Simulation summary

PBE0-D3(BJ) on r2SCAN+rVV10 geometries predicts that the reaction Si-O + HF → Si-F + H-O of one molecule with one Si-O bond in a-SiO2 after densification (at the bond with the lowest transition state found) (remark: barely checked against measurements; the glass is a bond-switching model; probably about 0.2 eV too low, to judge by coupled cluster on molecules) has an activation barrier (from the molecule's lowest state beside the bond) of 0.56 eV.

transition-state theory on RPBE//r2SCAN+rVV10 predicts that the etch step *HfF5 + *O + HF(g) + HF(g) → *HfF5-F + *O-H + HF(g) (HF splitting its H-F bond over HfF5 and O, with a second HF as the proton's relay) on a-HfO2 with 6.7 F/nm² (at a site where one Hf atom starts bonded to F at 1.89, F at 2.06, F at 2.09, F at 2.15, F at 2.16, O at 1.96 Å, 1.19 nm² cell) (remark: not checked against measurements; one patch of a glass that a learned potential made; one site of one small amorphous model; the barrier may be largely the molecule's release from another site; the products lie above the transition state; the surface is metastable, as it has a lower form) has a log10 of the rate constant of crossing the barrier in s⁻¹ (from the adsorbed state, 25 °C) of 6.0, a log10 of the rate constant of crossing the barrier in s⁻¹ (from the adsorbed state, 250 °C) of 9.2 and a log10 of the rate constant of crossing the barrier in s⁻¹ (from the adsorbed state, 600 °C) of 11.0.

r2SCAN+rVV10 with HSE06 band edges predicts that vanadium at the B position in h-BN (in the growth that favours it most, with chemical potentials relative to the elements of -0.96 eV for V and -0.9 eV for B) (remark: not converged with the cell's size; not checked against measurements) has a formation energy with Fermi level at valence band top (charge +1) of 1.82 eV, a formation energy with Fermi level at valence band top (charge 0) of 4.05 eV, a formation energy with Fermi level at valence band top (charge -1) of 8.54 eV, a formation energy with Fermi level at valence band top (charge -2) of 14.14 eV and a formation energy with Fermi level in mid gap of 4.05 eV.

r2SCAN-D4//PBE0-D3(BJ) predicts that the gas-phase reaction Zr(SiCl3)Cl3 → ZrCl3 + SiCl3 (remark: not checked against measurements) has a bond dissociation enthalpy at 298 K of 221.9 kJ/mol.

rev-vdW-DF2 gives the band of the N-H stretch of hydrogen-bonded NH bonded to three Al (one mode per cell) at the reacting site after the step N-H* + HfCl4 → N-HfCl3* + HCl on (10-10) surface of AlN with one NH2 group bonded to each outermost aluminum and one hydrogen atom to each outermost nitrogen (0.9 nm² cell) (remark: not checked against measurements; the product may have lower forms) an infrared intensity (per cell, field normal to the surface) of 35 km/mol.

optB88-vdW//rev-vdW-DF2 gives SiH3F adsorbed on Si-terminated tetragonal MoSi2(112) (remark: the same calculation in rev-vdW-DF2 missed its lab check) an adsorption energy (negative if bound) of -0.33 eV and a formation energy (against HF(g), SiH4(g) and H2(g)) of -1.49 eV.

RPBE gives diffusion of the interstitial Cu along the Σ3 (112)[1-10] symmetric tilt grain boundary in rock-salt TiN (remark: not checked against measurements; a path might leave an antisite behind) a migration barrier (along [11-1]) of 4.99 eV, a migration barrier in the easiest direction minus the bulk's of 0.66 eV and a migration barrier in the easiest direction minus the bulk's, plus the segregation energy of -5.10 eV.

ωB97M-V//ωB97X-D3(BJ) predicts that the silyl-transfer reaction PtCl2(CO)2 + Si2H6 → Pt(SiH3)Cl(CO)2 + SiH3Cl in the gas phase (remark: not checked against measurements; a far lower saddle may exist) has a transition-state enthalpy at 298 K (relative to the separated reactants, singlet path, step 1 of 2) of 106.0 kJ/mol.

transition-state theory on rev-vdW-DF2//r2SCAN+rVV10 predicts that imidazole adsorbed on bare Mo(110) (1.12 nm² cell) (remark: this method missed its lab check on desorption) has a Arrhenius activation energy of molecular desorption (250 °C) of 2.27 eV, a log10 of the rate constant of molecular desorption in s⁻¹ (150 °C) of -8.5, a log10 of the rate constant of molecular desorption in s⁻¹ (250 °C) of -3.3, a log10 of the rate constant of molecular desorption in s⁻¹ (350 °C) of 0.2 and a log10 of the rate constant of molecular desorption in s⁻¹ (450 °C) of 2.7.

LAK on r2SCAN geometries gives a metal with a share of the trapped electrons at an O vacancy holding one H (charge -1; with two electrons trapped on metals) in amorphous indium zinc oxide with an atomic In:Zn ratio of 2:1 (remark: such values missed their lab check, which had only other elements; a learned potential made the glass; most sites may ionize in a larger cell; some sites aren't minima in HSE06; most sites include a lasting rearrangement of the glass; most sites are probably less stable than at charge +1) a size of the quadrupole coupling C_Q of ¹¹⁵In (mean over 4 sites where that is In) of 268 MHz, a size of the quadrupole coupling C_Q of ¹¹⁵In (lowest of 4 sites where that is In) of 189 MHz, a size of the quadrupole coupling C_Q of ¹¹⁵In (highest of 4 sites where that is In) of 360 MHz and a scatter (1σ) of the size of the quadrupole coupling C_Q of ¹¹⁵In (over 4 sites where that is In) of 89 MHz.

RPBE predicts that cubic AlMo3 (space group No. 223) (remark: not checked against measurements) has a Schottky defect formation energy per formula unit (defects far apart) of 11.79 eV, an antisite pair formation energy (defects far apart) of 2.48 eV, a Mo Frenkel pair formation energy (defects far apart) of 10.07 eV and a Al Frenkel pair formation energy (defects far apart) of 9.51 eV.

PBE0-D3(BJ)//ωB97X-D3(BJ) predicts that gaseous LaBr2(NH2) (name: amidodibromolanthanum) (remark: not checked against measurements) has a vertical ionization energy of 9.32 eV, an adiabatic ionization energy of 8.50 eV, a vertical electron affinity of 1.00 eV, an adiabatic electron affinity of 1.08 eV and an anion vertical detachment energy of 1.19 eV.

harmonic transition-state theory on RPBE//rev-vdW-DF2 gives the reaction ScCl3* + Al* → ScCl2* + AlCl* on Al/Sc-terminated Al3Sc(111) precovered with 16.4 Al per nm² (1.16 nm² cell) (remark: the surface itself rearranges; the layer rearranges into a lower form than its reference; an adsorbed state may be short-lived; may be too fast, as any rise to the separated fragments isn't counted) a log10 of the forward rate constant in s⁻¹ (200 °C, per site at unit coverages) of 4.3, a log10 of the forward rate constant in s⁻¹ (300 °C, per site at unit coverages) of 5.9 and a log10 of the forward rate constant in s⁻¹ (400 °C, per site at unit coverages) of 7.0.

harmonic transition-state theory on optB88-vdW//rev-vdW-DF2 gives CH3N* → CH2N* + H* on the Si-terminated Mo3Si(110) surface (remark: the same calculation in rev-vdW-DF2 missed its lab check on barriers) a log10 of the forward rate constant in s⁻¹ (200 °C) of 3.7, a log10 of the forward rate constant in s⁻¹ (300 °C) of 5.2, a log10 of the forward rate constant in s⁻¹ (400 °C) of 6.3 and a log10 of the backward rate constant in s⁻¹ (300 °C, per site at unit coverages) of 10.0.

LAK on r2SCAN geometries gives an O atom (bonded to 3 In and 1 Ga; 2.89 Å from the defect) at an O vacancy holding one H (charge -1; as H on metal; the missing O was bonded to 2 In and 1 Ga; nearest metals In at 1.8 Å, In at 2.2 Å, Ga at 2.9 Å, Ga at 3.2 Å and Ga at 3.2 Å) in amorphous In-Ga oxide (In:Ga = 2:1) (remark: such values missed their lab check; a learned potential made the glass; it may ionize in a larger cell; metals trap two of the electrons, and in HSE06 such forms are almost never as stable as charge +1) a quadrupole coupling C_Q of ¹⁷O of -3.50 MHz.

r2SCAN-D4//ωB97X-D3(BJ) gives the gas-phase dissociative electron attachment e⁻ + SiEtCl3 → SiEtCl2 + Cl⁻ (remark: not checked against measurements) a thermochemical threshold energy at 0 K of 1.11 eV.

PBE0-D3(BJ) on r2SCAN+rVV10 geometries predicts that the reaction Si-H + CH3OH → Si-OCH3 + H2 of one molecule with one Si-H bond in hydrogenated amorphous silicon carbon nitride (SiCN:H) with 39 at.% H (model composition Si36N22C28H54) (at one 1.49 Å bond picked as typical, with the attacked Si bonded to 1 H, 2 N and 1 C, and the leaving H to 1 Si) (remark: the glass is a bond-switching model) has a calculated gap of the cell at Γ (before the molecule comes) of 5.67 eV, a calculated gap of the cell at Γ (with the molecule beside it, before it reacts) of 5.70 eV, a calculated gap of the cell at Γ (at the transition state) of 5.57 eV and a calculated gap of the cell at Γ (in the product) of 5.67 eV.

DFT-r2SCAN gives an O atom (neighbours Zn at 1.96 Å (which has 4 O), In at 2.04 Å (6 O), In at 2.23 Å (5 O); 2.63 Å from the defect) at interstitial H (charge -1; as H on metal; nearest metals In at 1.8 Å, In at 2.1 Å, Ga at 3.3 Å, Zn at 3.4 Å and In at 3.6 Å) in amorphous mixed oxide of indium, gallium and zinc in the atomic proportions 2:2:1 (remark: such values missed their lab check; a learned potential made the glass; usually not the lowest form at this charge) a quadrupole coupling C_Q of ¹⁷O of 5.83 MHz and a field-gradient asymmetry η of 0.65.

DFT-PBEsol predicts that the band of the symmetric Si-H stretch of SiH2 bonded to Ge and Si (one mode per cell) at the reacting site after the step Si2H6(g) → Si2H5* + H* (at neighbouring atoms of two dimers in one row (bare Ge and bare Ge)) on clean 2×1-reconstructed Ge(001) surface (2.6 nm² cell) (remark: the product may have lower forms) has a harmonic wavenumber of 2117 cm-1.

ωB97M-V//ωB97X-D3(BJ) predicts that the appearance of H⁺ from gaseous InHI under electron impact (co-products: InI + 2 e⁻) (remark: not checked against measurements) has a thermochemical threshold energy at 0 K of 14.36 eV.

B2GP-PLYP-D3(BJ)//ωB97X-D3(BJ) predicts that the gas-phase ion-pair formation e⁻ + ScBr2(NH2) → ScBr(NH2)⁺ + Br⁻ + e⁻ (remark: not checked against measurements) has a thermochemical threshold energy at 0 K of 7.90 eV.

CCSD(T)//PBE0-D3(BJ) predicts that the gas-phase reaction PtCp2 + H2O → PtCp(OH) + CpH (remark: not checked against measurements; the saddle lies below the separated products; the barrier from the reactants' complex may be much higher) has an activation enthalpy at 298 K (one step, from separated reactants) of 66.9 kJ/mol.

HSE06 + Boltzmann transport with a constant mean free path gives PdGa5 (space group I4/mcm) (r2SCAN structure) (remark: not checked against measurements) a transverse orbital magnetoresistance Δρ/ρ (averaged over three axes, with field times mean free path at 100 T nm) of 4.4 %, a transverse orbital magnetoresistance Δρ/ρ (averaged over three axes, with field times mean free path at 1000 T nm) of 120 %, a longitudinal orbital magnetoresistance Δρ/ρ (averaged over three axes, with field times mean free path at 100 T nm) of 1.9 % and a longitudinal orbital magnetoresistance Δρ/ρ (averaged over three axes, with field times mean free path at 1000 T nm) of 28 %.

r2SCAN+rVV10 gives TiO2 in the rutile structure with Ti partially replaced by Ca and Ta (1 and 2, respectively, in 8 formula units) (lowest arrangement found, stress-free, space group Cm, the ideal rutile cell's axes a ≤ b) (remark: this method missed its lab check; the cell is polar, so this may be a frozen ferroelectric's response; undoped rutile TiO2 comes out much too soft) a soft-mode frequency along a of 56 cm-1, a soft-mode frequency along b of 56 cm-1, a soft-mode frequency along c of 93 cm-1, a soft-mode share of the ionic permittivity along a of 0.27, a soft-mode share of the ionic permittivity along b of 0.27 and a soft-mode share of the ionic permittivity along c of 0.25.

transition-state theory on ωB97M-V//PBE0-D3(BJ) predicts that the gas-phase reaction Ti(MeCp)(OiPr)3 → Ti(MeCp)H(OiPr)2 + Me2CO (remark: not checked against measurements) has a log10 of the high-pressure rate constant in s⁻¹ (200 °C) of -9.7, a log10 of the high-pressure rate constant in s⁻¹ (300 °C) of -5.7 and a log10 of the high-pressure rate constant in s⁻¹ (400 °C) of -2.9.

r2SCAN+rVV10 predicts that monoclinic P21/c Hf0.5Zr0.5O2 doped with 12.5% Ti on the cation sites (clamped to the polar phase's (001) plane at 0% biaxial strain, in its own lowest orientation, one quasi-random Hf14Zr14Ti4O64 cell) has an effective coordination number of O of 3.4 and a mean bond length of O of 2.115 Å.

B2GP-PLYP-D3(BJ)//ωB97X-D3(BJ) gives the gas-phase dissociation HCO → CH + O (remark: not checked against measurements) a bond dissociation energy at 0 K of 8.25 eV.

r2SCAN+rVV10 predicts that monoclinic P21/c HfO2 doped with 3.12% Te on the cation sites (stress-free, one quasi-random Hf31TeO64 cell) has a mean static permittivity (at fixed strain) of 17.9, a lowest principal static permittivity (at fixed strain) of 14.9, a middle principal static permittivity (at fixed strain) of 18.9 and a highest principal static permittivity (at fixed strain) of 20.0.

transition-state theory on rev-vdW-DF2//r2SCAN+rVV10 predicts that trichloro(cyclopentadienyl)hafnium adsorbed on amorphous Al2O3 film surface with an areal OH density of 7.2/nm² (1.11 nm² cell) (remark: not checked against measurements; includes a surface proton's move; one patch of a glass that a learned potential made; the slab has a lower form) has a Arrhenius activation energy of molecular desorption (250 °C) of 1.42 eV, a log10 of the rate constant of molecular desorption in s⁻¹ (150 °C) of 2.0, a log10 of the rate constant of molecular desorption in s⁻¹ (250 °C) of 5.2, a log10 of the rate constant of molecular desorption in s⁻¹ (350 °C) of 7.4 and a log10 of the rate constant of molecular desorption in s⁻¹ (450 °C) of 9.0.

r2SCAN+rVV10 predicts that the reaction Zn* + 2 F* + 2 SiBr4(g) → Zn vacancy + ZnBr2(g) + 2 SiFBr3(g) at a top Zn atom (originally bonded to 5 F) on ZnF2 (110) surface (1.65 nm² cell) (remark: this method missed its lab check on which materials etch) has an overall reaction energy per atom removed of 1.28 eV.

optB88-vdW//rev-vdW-DF2 predicts that a NO adlayer on the Si-terminated PtSi(011) surface (axes b < a < c) (1.58 nm² cell) (remark: not checked against measurements) has a mean adsorption energy per adsorbate (negative if bound) (0.6 per nm²) of -1.41 eV, a mean adsorption energy per adsorbate (negative if bound) (2.5 per nm²) of -1.48 eV, a mean adsorption energy per adsorbate (negative if bound) (3.8 per nm²) of -1.46 eV and a mean adsorption energy per adsorbate (negative if bound) (5.1 per nm²) of -1.48 eV.

r2SCAN+rVV10 on r2SCAN geometries gives an Cu atom added to borophosphosilicate glass (3 B : 2 P : 14 Si) (mean over cells' lowest sites) (remark: not checked against measurements; the glass is a bond-switching model) a transition level above valence band (+2/+1) of 0.24 eV and a transition level above valence band (+1/-1) of 3.84 eV.